Calculations on the solute Au on the (111) surface of Cu [Fm-3m] (unreconstructed, with the A step (close-packed, with a square microfacet), on the vicinal (557) surface with terraces 12.4 Å wide, one Au per 7.6 Å of step, with Au in place of a top-layer Cu atom at the step's foot) with PBEsol yield a vertical distance above the unrelaxed step edge of -1.84 angstrom, a lateral position relative to the bulk-terminated step edge (lower-terrace side positive) of 1.55 angstrom and a nearest Au–Cu separation of 2.53 angstrom.